Q: What does r2SCAN+U give for Cu2GaRhO4 (P-3m1)?
A: The bulk modulus is 173 GPa.

Task: estimate the r2SCAN, at 300 K with vibrations result for FeCoB2 (Pmc21).
Answer: volume at 300 K with vibrations by r2SCAN 7.89 Å³ per atom

Task: estimate the HSE06 result for ZnAlON (Pca21).
Answer: lattice thermal conductivity along a at 300 K by the Boltzmann equation in HSE06 28.78 W/(m K), lattice thermal conductivity along b at 300 K by the Boltzmann equation in HSE06 24.74 W/(m K), lattice thermal conductivity along c at 300 K by the Boltzmann equation in HSE06 32.31 W/(m K), free path beyond which half of the heat is carried at 300 K by the Boltzmann equation in HSE06 307.1 nm, mean lattice thermal conductivity with one isotope of each element at 300 K by the Boltzmann equation in HSE06 29.77 W/(m K) and share of the heat-carrying phonons' scattering that is by four-phonon collisions at 300 K by the Boltzmann equation in HSE06 4.6 %

Task: estimate the r2SCAN+rVV10 result for a (211) slab of Cs2MgCdBr6 (Fm-3m).
Answer: ionization energy 7.15 eV